We ran DFT-r2SCAN on Ca3Co4P4 [I-43m, No. 217] and found that its unscreened intraband plasma energy is 2.28 eV, its lowest volume plasmon energy Ep is 17.92 eV, its solar energy absorption of an opaque layer is 49 %, its luminous transmittance T_lum for a 10 nm thin film is 29 % and its average interband ε₂ between 800 and 2500 nm is 26.
We ran r2SCAN+rVV10 on AgAu4Sb3Sr2 [P-4m2, No. 115] and found that its unscreened intraband plasma energy is 3.74 eV, its minimum unscreened plasma energy over polarizations is 3.18 eV, its lowest volume plasmon energy Ep is 11.98 eV, its solar energy absorption of an opaque layer is 48 %, its luminous transmittance T_lum for a 10 nm thin film is 26 % and its hyperbolic spectral bandwidth Δ(ħω) is 0.00 eV.
When Co2MnZn2 [R-3m, No. 166] is calculated with DFT-r2SCAN, the unscreened intraband plasma energy is 6.05 eV, the minimum unscreened plasma energy over polarizations is 5.69 eV, the lowest volume plasmon energy Ep is 14.61 eV, the solar energy absorption of an opaque layer is 41 %, the luminous transmittance T_lum for a 10 nm thin film is 29 % and the hyperbolic spectral bandwidth Δ(ħω) is 0.00 eV.
When Mn2RhTi3 [P4/mmm, No. 123] is calculated with DFT-r2SCAN, the unscreened intraband plasma energy is 3.94 eV, the minimum unscreened plasma energy over polarizations is 3.28 eV, the lowest volume plasmon energy Ep is 10.26 eV, the solar energy absorption of an opaque layer is 42 %, the luminous transmittance T_lum for a 10 nm thin film is 18 % and the hyperbolic spectral bandwidth Δ(ħω) is 0.00 eV.
We ran DFT-r2SCAN on N6NbZr5 [C2/m, No. 12] and found that its unscreened intraband plasma energy is 6.44 eV, its minimum unscreened plasma energy over polarizations is 6.14 eV, its lowest volume plasmon energy Ep is 3.45 eV, its spectral width of the transmission window above the plasmon is 0.00 eV, its plasmonic figure of merit −ε′/ε″ at 633 nm is 3.7 and its solar energy absorption of an opaque layer is 15 %.
When BaCu4SbAs2 [P4/mmm] is calculated with DFT-r2SCAN, the unscreened intraband plasma energy is 4.26 eV, the minimum unscreened plasma energy over polarizations is 3.29 eV, the lowest volume plasmon energy Ep is 13.18 eV, the plasmonic figure of merit −ε′/ε″ at 633 nm is 0.24, the solar energy absorption of an opaque layer is 49 % and the luminous transmittance T_lum for a 10 nm thin film is 54 %.
When NiPt4Rh5 [P4/mmm, No. 123] is calculated with DFT-r2SCAN, the unscreened intraband plasma energy is 6.28 eV, the minimum unscreened plasma energy over polarizations is 5.17 eV, the plasmonic figure of merit −ε′/ε″ at 633 nm is 1.1, the solar energy absorption of an opaque layer is 18 %, the luminous transmittance T_lum for a 10 nm thin film is 14 % and the hyperbolic spectral bandwidth Δ(ħω) is 0.00 eV.
We ran DFT-r2SCAN on Zr3GaN [Cmcm] and found that its unscreened intraband plasma energy is 3.84 eV, its minimum unscreened plasma energy over polarizations is 2.22 eV, its lowest volume plasmon energy Ep is 16.23 eV, its solar energy absorption of an opaque layer is 48 %, its luminous transmittance T_lum for a 10 nm thin film is 28 % and its hyperbolic spectral bandwidth Δ(ħω) is 0.00 eV.
When Al2BaSi2Sr [P-3m1, No. 164] is calculated with DFT-r2SCAN, the unscreened intraband plasma energy is 3.51 eV, the minimum unscreened plasma energy over polarizations is 2.56 eV, the lowest volume plasmon energy Ep is 11.73 eV, the solar energy absorption of an opaque layer is 60 %, the luminous transmittance T_lum for a 10 nm thin film is 39 % and the hyperbolic spectral bandwidth Δ(ħω) is 0.11 eV.
We ran DFT-r2SCAN on Sr2Rh3Si [R-3m] and found that its unscreened intraband plasma energy is 4.12 eV, its minimum unscreened plasma energy over polarizations is 3.81 eV, its lowest volume plasmon energy Ep is 9.18 eV, its plasmonic figure of merit −ε′/ε″ at 633 nm is 0.18, its solar energy absorption of an opaque layer is 42 % and its luminous transmittance T_lum for a 10 nm thin film is 24 %.
We ran DFT-r2SCAN on Au3Ca8Pd2 [Cmmm, No. 65] and found that its unscreened intraband plasma energy is 2.65 eV, its minimum unscreened plasma energy over polarizations is 2.50 eV, its lowest volume plasmon energy Ep is 10.26 eV, its plasmonic figure of merit −ε′/ε″ at 633 nm is 1.4, its solar energy absorption of an opaque layer is 34 % and its luminous transmittance T_lum for a 10 nm thin film is 49 %.
When Ag2AlZn [Imm2, No. 44] is calculated with DFT-r2SCAN, the unscreened intraband plasma energy is 7.62 eV, the minimum unscreened plasma energy over polarizations is 7.30 eV, the lowest volume plasmon energy Ep is 11.68 eV, the plasmonic figure of merit −ε′/ε″ at 633 nm is 0.45, the solar energy absorption of an opaque layer is 29 % and the luminous transmittance T_lum for a 10 nm thin film is 17 %.